First-principles data

| Compound | Symmetry | System | Theory | Result |
|---|---|---|---|---|
| InGaAl2P4 | I-42m | (100) surface, 8.4 Å film | PBEsol | CBM depth below vacuum 4.27 eV |
| Pd4CuIn | C2/m, #12 | - | r2SCAN | cell volume per atom 15.1 Å³ per atom |